Computed values

Formula & Symmetry & Method & E$_f$ [eV per atom] \\
\hline
Nb$_2$CrMn$_3$Co$_6$ & C2/m & GGA-PBEsol & 0.02 \\
Li$_2$MgSnS$_4$ & I$\bar{4}$ & HSE & -1.15 \\